Compound & System & Theory & Remark & Result \\
\hline
molybdenum at the (10-13)[1-210] symmetric tilt grain boundary in hcp ruthenium & replacing ruthenium 2.3 Å from the grain-boundary plane, one solute atom for every 0.67 nm² & DFT-r2SCAN & this method missed its lab check & segregation energy from a substitutional site in bulk Ru (negative if bound) -0.08 eV \\
P at the coincidence interface of Ru(0001) with β-Si3N4(0001) & substituting for Ru 1.1 Å from the interface plane, one solute atom per 1.58 nm², matched at 25:3 surface cells, rotated by 30°, Si3N4 strained by 2.6% and 2.6% & DFT-r2SCAN & not checked against measurements; an idealized interface, with no sites tried inside the Si3N4 & segregation energy from a substitutional site in bulk Ru (negative if bound) -0.51 eV \\
Mn at the Ru(0001)/Si-terminated 3C-SiC(111) coincidence interface & 1 solute per 0.76 nm², 4:3 surface unit cell match, twist angle 30°, SiC strain 1.4% and 1.4% & DFT-r2SCAN & not checked against measurements; an idealized interface, with no sites tried inside the SiC & segregation energy from a substitutional site in bulk Ru (negative if bound) (most stable site) -0.54 eV \\